With a mean-field microkinetic model on RPBE//rev-vdW-DF2 (worse than guessing on published processes), we obtain for thermal ALD of RuAl on Al-terminated RuAl(100) from [RuCl2(CO)3]2, then Al(CH3)3 (doses: 10 Pa for 2 s then 100 Pa for 10 s, with 5 s purges) (remark: this model missed its lab check; growth from the precursor alone may be false; the model has no sink for the precursor's carbon, so any that stays limits growth; saturation is unsure, as dense layers rebuild the surface; self-limited growth, off the film's composition) a net Al growth per cycle (400 °C) of 0.00 atoms/nm² and a net Ru growth per cycle (400 °C) of 3.0 atoms/nm².

With a mean-field microkinetic model on rev-vdW-DF2 (worse than guessing on published processes), we obtain for thermal ALD of Al3Ti on Al-terminated Al3Ti(110) from TiCpCl3, then AlH(CH3)2 (doses: 10 Pa for 2 s then 100 Pa for 10 s, with 5 s purges) (remark: this model missed its lab check; the model has no sink for the precursor's carbon, so any that stays limits growth; the cycles deposit an excess of the co-reactant's metal, with solid C favoured; the co-reactant alone keeps depositing its own metal) a net Al growth per cycle (100 °C) of 1.4 atoms/nm², a net Ti growth per cycle (100 °C) of 0.00 atoms/nm², a net Al growth per cycle (200 °C) of 820 atoms/nm², a net Ti growth per cycle (200 °C) of 0.00 atoms/nm², a net Al growth per cycle (300 °C) of 65000 atoms/nm² and a net Ti growth per cycle (300 °C) of 0.00 atoms/nm².

With a mean-field microkinetic model on r2SCAN+rVV10//rev-vdW-DF2 (worse than guessing on published processes), we obtain for thermal ALD of CoAl on Al/Co-terminated CoAl(110) from CoCp2, then AlCl3, then H2 (doses: 10 Pa for 2 s then 100 Pa for 10 s then 100 Pa for 10 s, with 5 s purges) (remark: this model missed its lab check; the model has no sink for the precursor's carbon, so any that stays limits growth; the slab's lower magnetic state isn't used; no growth of CoAl; that may be false, as this functional puts deposition too far uphill) a net Al growth per cycle (100 °C) of 0.00 atoms/nm², a net Co growth per cycle (100 °C) of 0.00 atoms/nm², a net Al growth per cycle (200 °C) of 0.00 atoms/nm² and a net Co growth per cycle (200 °C) of 0.00 atoms/nm².

Calculations on thermal ALD of Al3Ta on Al-terminated Al3Ta(110) from Ta((CH3)3CN)(N(CH3)2)3, then AlH3(N(CH3)3) (doses: 10 Pa for 2 s then 100 Pa for 10 s, with 5 s purges) with a mean-field microkinetic model on r2SCAN+rVV10//rev-vdW-DF2 (worse than guessing on published processes) (remark: this model missed its lab check; growth from the precursor alone may be false; the model has no sink for the precursor's carbon, so any that stays limits growth; some by-products' volatility is assumed; saturation is unsure, as dense layers rebuild the surface; no growth of Al3Ta, with solid AlN favoured; that may be false, as this functional puts deposition too far uphill) yield a net Al growth per cycle (100 °C) of 0.00 atoms/nm² and a net Ta growth per cycle (100 °C) of 0.00 atoms/nm².

Calculations on thermal ALD of IrAl on Al/Ir-terminated IrAl(110) from IrCp(CO)2, then AlI3, then H2 (doses: 10 Pa for 2 s then 100 Pa for 10 s then 100 Pa for 10 s, with 5 s purges) with a mean-field microkinetic model on rev-vdW-DF2 (worse than guessing on published processes) (remark: this model missed its lab check; the model has no sink for the precursor's carbon, so any that stays limits growth; no growth of IrAl, with solid Al2O3 favoured; that may be false, as this functional puts deposition too far uphill; not yet steady) yield a net Al growth per cycle (100 °C) of 0.00 atoms/nm² and a net Ir growth per cycle (100 °C) of 0.00 atoms/nm².

Calculations on Al3Sc atomic layer deposition (thermal, dose order Sc(acac)3, Al(C2H5)3, starting surface Al/Sc-terminated Al3Sc(111)) (doses: 10 Pa for 2 s then 100 Pa for 10 s, with 5 s purges, acac: acetylacetonate) with a mean-field microkinetic model on optB88-vdW//rev-vdW-DF2 (worse than guessing on published processes) (remark: this model missed its lab check; the model has no sink for the precursor's carbon, so any that stays limits growth; no growth of Al3Sc, with solid C favoured; that may be false, as this functional puts deposition too far uphill; not yet steady) yield a net Al growth per cycle (300 °C) of 0.63 atoms/nm² and a net Sc growth per cycle (300 °C) of 0.00 atoms/nm².

With a mean-field microkinetic model on r2SCAN+rVV10//rev-vdW-DF2 (worse than guessing on published processes), we obtain for thermal ALD of TiAl on Al-terminated γ-TiAl(110) from TiI4, then Al(N(CH3)2)3, then H2 (doses: 10 Pa for 2 s then 100 Pa for 10 s then 100 Pa for 10 s, with 5 s purges) (remark: this model missed its lab check; saturation is unsure, as dense layers rebuild the surface; the slab's lower magnetic state isn't used; no growth of TiAl, with solid TiC favoured; that may be false, as this functional puts deposition too far uphill; not yet steady; the outcome rests on a by-product's vapour pressure, which is very unsure) a net Al growth per cycle (200 °C) of 0.00 atoms/nm² and a net Ti growth per cycle (200 °C) of 0.00 atoms/nm².

With a mean-field microkinetic model on rev-vdW-DF2 (worse than guessing on published processes), we obtain for the Rh(CH2CHCH2)3/AlH3(N(CH3)3) thermal ALD process for RhAl on Al/Rh-terminated RhAl(110) (doses: 10 Pa for 2 s then 100 Pa for 10 s, with 5 s purges) (remark: this model missed its lab check; the model has no sink for the precursor's carbon, so any that stays limits growth; the cycles deposit an excess of the co-reactant's metal, off the film's composition, with solid C favoured; the co-reactant alone keeps depositing its own metal) a net Al growth per cycle (400 °C) of 1.1e+07 atoms/nm² and a net Rh growth per cycle (400 °C) of 0.34 atoms/nm².

Calculations on thermal ALD of NiAl on Al/Ni-terminated NiAl(110) from Ni(EtCp)2, then AlCl3, then H2 (doses: 10 Pa for 2 s then 100 Pa for 10 s then 100 Pa for 10 s, with 5 s purges) with a mean-field microkinetic model on r2SCAN+rVV10//rev-vdW-DF2 (worse than guessing on published processes) (remark: this model missed its lab check; growth from the precursor alone may be false; the model has no sink for the precursor's carbon, so any that stays limits growth; self-limited growth, off the film's composition) yield a net Al growth per cycle (400 °C) of 0.46 atoms/nm² and a net Ni growth per cycle (400 °C) of 1.4 atoms/nm².

With a mean-field microkinetic model on optB88-vdW//rev-vdW-DF2 (worse than guessing on published processes), we obtain for thermal ALD of CuAl2 on Al-terminated θ-CuAl2(001) from Cu(P(CH3)3)Cp, then Al(CH3)2Cl, then H2 (doses: 10 Pa for 2 s then 100 Pa for 10 s then 100 Pa for 10 s, with 5 s purges) (remark: this model missed its lab check; the precursor already loosens a ligand as it lands; the model has no sink for the precursor's carbon, so any that stays limits growth; saturation is unsure, as dense layers rebuild the surface; self-limited growth, off the film's composition, with solid C favoured; the amount may depend on the film's assumed reach; the cycles swing, perhaps falsely, and their mean is taken) a net Al growth per cycle (400 °C) of 2.4 atoms/nm² and a net Cu growth per cycle (400 °C) of 5.6 atoms/nm².